Calculated properties

Calculations on CaCuAl4 in Cmcm with r²SCAN yield a closest Cu–Al contact distance of 2.40 angstrom, a shortest Al–Al distance of 2.64 angstrom and a closest Ca–Al contact distance of 2.98 angstrom. With r²SCAN, we obtain for La4Fe3C5 in C2/m a shortest C–C distance of 1.35 angstrom, a closest Fe–C contact distance of 1.87 angstrom and a closest La–C contact distance of 2.54 angstrom. With r²SCAN, we obtain for MnCo3Zn in Cmcm a shortest Co–Co distance of 2.35 angstrom, a closest Mn–Co contact distance of 2.45 angstrom and a closest Co–Zn contact distance of 2.47 angstrom. Calculations on Ti2Mo4Al3C3 in C2/c with r²SCAN yield a closest Mo–C contact distance of 2.09 angstrom, a closest Ti–C contact distance of 2.11 angstrom and a closest Mo–Al contact distance of 2.79 angstrom. Calculations on Rb2NiCo2S4 in Fmmm with r²SCAN yield a closest Ni–S contact distance of 2.20 angstrom, a closest Co–S contact distance of 2.21 angstrom and a closest Rb–S contact distance of 3.40 angstrom. With r²SCAN, we obtain for CaLaNS in R3m a closest La–N contact distance of 2.50 angstrom, a closest Ca–N contact distance of 2.74 angstrom and a closest Ca–S contact distance of 2.78 angstrom. Calculations on pyrite-type PdS2 in Pa-3 with r²SCAN yield a shortest S–S distance of 2.02 angstrom and a closest Pd–S contact distance of 2.52 angstrom. Calculations on HfPd4Pt4 in I4/mmm with r²SCAN yield a shortest Pt–Pt distance of 2.76 angstrom and a closest Hf–Pd contact distance of 2.77 angstrom. With r²SCAN, we obtain for SrMgRh in P4/nmm a closest Mg–Rh contact distance of 2.71 angstrom and a closest Sr–Rh contact distance of 3.19 angstrom. Calculations on Y5PS5 in C2/m with r²SCAN yield a closest Y–S contact distance of 2.70 angstrom and a closest Y–P contact distance of 2.74 angstrom. With r²SCAN, we obtain for SnP2O7 in P21/c a closest P–O contact distance of 1.51 angstrom and a closest Sn–O contact distance of 2.02 angstrom. With r²SCAN, we obtain for Nb3Au2 in I4/mmm a shortest Au–Au distance of 2.83 angstrom and a shortest Nb–Nb distance of 2.83 angstrom. With r²SCAN, we obtain for NaYbCu2F8 in I422 a closest Cu–F contact distance of 1.89 angstrom, a closest Yb–F contact distance of 2.24 angstrom and a closest Na–F contact distance of 2.38 angstrom. Calculations on Ca3Ga4Ge2 in C2/m with r²SCAN yield a shortest Ga–Ga distance of 2.41 angstrom, a closest Ga–Ge contact distance of 2.46 angstrom and a closest Ca–Ga contact distance of 3.10 angstrom. Calculations on ZrFeP in P4/nmm with r²SCAN yield a closest Fe–P contact distance of 2.43 angstrom and a closest Zr–P contact distance of 2.68 angstrom. Calculations on V2Ru in I4/mmm with r²SCAN yield a shortest V–V distance of 2.55 angstrom and a closest V–Ru contact distance of 2.59 angstrom.